Q: What does r2SCAN on r2SCAN+rVV10 geometries give for 2H-MoTe2 (P63/mmc) containing 1.6×10²¹ cm⁻³ substitutional Br_Te defects (6.25% of Te sites) (bulk layered, fixed cell of the undoped crystal (r2SCAN+rVV10), periodic neutral dopants, mirror-only m site, SOC excluded) (remark: not checked against measurements; another form is close in energy, and other methods may prefer it; its carriers are neither clearly free nor bound)?
A: The total spin moment per impurity is 0.99 μB, the atom-resolved magnetic moment M(Br) is 0.02 μB and the magnetic moment μNN on the neighbors of Br is 1.25 μB.

Q: What does LAK on r2SCAN geometries give for SiC (polytype 3C, space group F-43m, dopant Tl, C-site dopant occupancy 6.25%, concentration 3.0×10²¹ cm⁻³) (neutral dopants on a regular lattice, r2SCAN cell of the dopant-free crystal, SOC off) (remark: not checked against measurements; its carriers are neither clearly free nor bound)?
A: The total spin moment per impurity is 1.07 μB, the atom-resolved magnetic moment M(Tl) is 0.26 μB and the magnetic moment μNN on the neighbors of Tl is 0.17 μB.

Task: estimate the TASK on r2SCAN geometries result for rutile-phase GeO2 (space group P42/mnm) with 2.08% of the Ge atoms replaced by Ta (7.5×10²⁰ cm⁻³) (neutral dopants on a regular lattice, r2SCAN cell of the dopant-free crystal, SOC off) (remark: not checked against measurements).
Answer: total spin moment per impurity 0.96 μB, atom-resolved magnetic moment M(Ta) 0.72 μB and magnetic moment μNN on the neighbors of Ta -0.12 μB

Task: estimate the LAK on r2SCAN+rVV10 geometries result for 2H-MoTe2:N (P63/mmc, [N] = 5.4×10²⁰ cm⁻³, 2.08% of Te sites) (layered crystal in bulk form, neutral dopant superlattice, r2SCAN+rVV10 cell parameters of the undoped host, SOC excluded) (remark: not checked against measurements; its carriers are neither clearly free nor bound).
Answer: total spin moment per impurity 0.94 μB, atom-resolved magnetic moment M(N) 0.12 μB and magnetic moment μNN on the neighbors of N -0.12 μB

Task: estimate the r2SCAN on r2SCAN+rVV10 geometries result for 2H-WSe2:Tc (P63/mmc, [Tc] = 6.7×10²⁰ cm⁻³, 4.17% of W sites) (bulk layered material, dopants in the neutral charge state, periodically repeated, pristine-host r2SCAN+rVV10 cell, C2v (mm2) point symmetry at the dopant site, without SOC) (remark: not checked against measurements; another form is close in energy, and other methods may prefer it).
Answer: total spin moment per impurity 0.99 μB, atom-resolved magnetic moment M(Tc) 0.49 μB and magnetic moment μNN on the neighbors of Tc 0.07 μB

Task: estimate the LAK on r2SCAN geometries result for the P63mc phase of GaN incorporating 2.7×10²¹ Sn atoms per cm³ in place of 6.25% of its N atoms (neutral dopants on a regular lattice, r2SCAN cell of the dopant-free crystal, SOC off) (remark: not checked against measurements).
Answer: total spin moment per impurity 0.56 μB, atom-resolved magnetic moment M(Sn) 0.20 μB and magnetic moment μNN on the neighbors of Sn 0.09 μB

Q: What does TASK on r2SCAN geometries give for Fd-3m diamond doped to a level of 5.5×10²¹/cm³ by replacing 3.12% of its C with N (periodic dopant array, charge state q = 0, cell fixed to the undoped r2SCAN lattice, local symmetry 3m, no SOC) (remark: not checked against measurements)?
A: The total spin moment per impurity is 1 μB, the atom-resolved magnetic moment M(N) is 0.18 μB and the magnetic moment μNN on the neighbors of N is 0.43 μB.